Computed values

- (110)-oriented ordered Ta0.75Nb0.25C surface (P4/mmm), film 9.0 angstroms in thickness: DFT (PBE) mean distance to the closest neighbouring atom 2.141 angstrom, slab thickness d between the centres of the outermost atoms 6.845 angstrom, minimum nearest-neighbour distance 2.042 angstrom
- ordered Ge4.5Si12.5P (Cm), near pair: r2SCAN meta-GGA calculated largest eigenvalue gap in the neighborhood of the Fermi level 0.281 eV, calculated energy separation between the highest filled and lowest empty states 0.281 eV
- ordered In0.25Ga0.75Se (P21/m): r²SCAN+D4 electron effective mass 0.14 mₑ
- (110)-oriented Ti2ZnSn surface (Pmmm), film 7.1 angstroms in thickness: DFT (PBEsol) average DOS within approximately ±0.2 eV of the Fermi level 1.268 states/eV per atom